Computed values

| compound | symmetry | case | theory | remark | result |
|---|---|---|---|---|---|
| monoclinic AlGa4In | C2/m, #12 | (100)-oriented surface, 10.2 Å thick film | HSE | doubtful: it includes the strain energy of another functional's geometry | surface energy γ 0.53 J m⁻² |
| triclinic H2CuSeO5 | P-1, #2 | substitutional sulfur impurity at the oxygen site (site 5 of 5), 1 of 20 replaced | GGA-PBEsol | - | cell parameter a 5.205 Å; b 5.582 Å; unit-cell parameter c 7.759 Å; d_avg (doped site to nearest atom) 2.120 Å; relative change in mean atomic volume 4.262 % |
| monoclinic Cu4Ni3Hf2 | C2/m, #12 | substitutional zirconium impurity at the hafnium site, 1 of 8 replaced | MACE-MPA-0 (machine-learned potential) | - | substitutional energy 0.08 eV |
| InAl2Ga3PAs5 | Cm | - | PET-OMat-S (machine-learned potential) | - | longitudinal wave velocity of the polycrystalline aggregate 4.966 km/s; shear sound speed (polycrystalline) 2.870 km/s; Debye temperature ΘD from the average sound velocity 328.3 K |
| BaAgSF | P4/nmm | - | HISS | - | computed lowest direct bandgap 2.983 eV |
| CsCl-type cobalt monosilicide | Pm-3m, #221 | substitutional tin impurity at the cobalt site, 1 of 16 replaced | r²SCAN | doubtful: the cells may differ in a second way, such as a distortion that only some of them made, so their differences needn't come from the stated change | N(E) within ~0.4 eV of EF 0.369 states/eV per atom; spin polarisation in the vicinity of the Fermi level 1.58 %; net magnetic moment of the simulation cell (spin only) 1.456 μ_B; maximum site-projected spin moment 0.775 μ_B |
| tetragonal Sn2RhZnSr | P4/nmm, #129 | - | r²SCAN | - | computed energy gap 0.00 eV |
| Pt2TiHfSe8 | - | substitutional gallium impurity at the platinum site (site 1 of 2) in a sheet, 1 of 4 replaced | rMS-RPBEl | - | work function φ 5.43 eV |
| rhombohedral Cu5Mg | R32, #155 | neutral nitrogen at an interstitial site, 24-atom simulation cell | GGA-PBEsol | - | N(E) within ~0.4 eV of EF 0.308 states/eV per atom |
| tetragonal Ga3Rh2Ru | P4/mmm, #123 | (101)-oriented surface, 8.5 Å thick film | GGA-PBEsol | - | work function φ 4.32 eV |
| monoclinic In3ScS6 | P21/m, #11 | (010)-oriented surface, 3.8 Å thick film | HSE | - | mean NN distance 2.445 Å; slab thickness between the outermost nuclei 3.037 Å; minimum distance between any two atoms 2.397 Å |
| monoclinic LaSbP2 | Cm, #8 | (010)-oriented surface, 15.9 Å thick film | PBEsol+D3(BJ) | - | ionization potential (IP) 4.32 eV |
| orthorhombic ReWS4 | Pmmn, #59 | sheet, thickness 1 layer | HSEsol | - | N(E) within ~0.2 eV of EF 0.396 states/eV per atom |
| tetragonal Zn2SnSb2 | I4cm, #108 | (100)-oriented surface, 4.2 Å thick film | r²SCAN | - | surface energy γ 0.38 J m⁻² |
| orthorhombic Mo3TaSe8 | Pmm2, #25 | substitutional phosphorus impurity at the selenium site (site 3 of 4), 1 of 16 replaced | SevenNet-l3i5 (machine-learned potential) | doubtful: it includes the strain energy of another functional's geometry | substitutional energy 0.54 eV |
| cubic GaCr4Nb | F-43m, #216 | neutral chromium-on-gallium antisite defect, 24-atom simulation cell | r²SCAN | - | N(E) within ~0.4 eV of EF 0.696 states/eV per atom; spin polarisation in the vicinity of the Fermi level 14.28 %; net magnetic moment of the simulation cell (spin only) 2.231 μ_B; maximum site-projected spin moment 2.733 μ_B |